MgCd5Si6P12 in P1, no. 1 was studied in HSEsol, where its net magnetization equals 0.00 μ_B/atom.
Within the bands' velocities (r²SCAN, with PBEsol's spin-orbit correction), HfTiN2 (hafnium titanium nitride) in P6_3/mmc, no. 194 (spin-orbit: if heavy) is found to have a bare plasma frequency from the r2SCAN functional, after any correction for spin-orbit effects of 3.34 eV.
Within HSE06, FePtSb6 (iron platinum antimonide) in C2/m, no. 12 (temperature: 300, grain: 50) (remark: k-mesh untested) is found to have a κph at 300 K along the most thermally conductive direction, from the BTE at the HSE06 level of 14.62 W/mK, an average isotopically pure lattice thermal conductivity at 300 K (BTE, HSE06) of 13.85 W/mK, a 300 K lattice thermal conductivity (LTC) along a from the Peierls–Boltzmann equation using HSE06 of 13.42 W/mK, a BTE-calculated LTC along the b axis at 300 K using HSE06 of 13.13 W/mK and a BTE-predicted c-direction phonon thermal conductivity κph at 300 K in HSE06 of 14.60 W/mK.
Within r²SCAN, ThZr6Ni7In3PbBi3 in R3, no. 146 is found to have a calculated minimum direct energy gap of 0.64 eV.